Calculated properties

| Compound | System | Functional | Remark | Maximum Gibbs energy rise from the reactants or any minimum to a later transition state at 25 °C [kJ mol⁻¹] | log10 of the pseudo-first-order Eyring rate constant per bond in s⁻¹ at 25 °C and 1 mol/L etchant |
|---|---|---|---|---|---|
| the aqueous cleavage of the Si-O bond of Si(OH)2F-OSiH3 (a cluster model of SiO2) by H3PO4 | 1 further explicit water, etchant at 1 mol/L, associative path | LC-ωPBE-D3(BJ)/SMD//B3LYP-D4 | this method missed its lab check | 53.9 | 3.4 |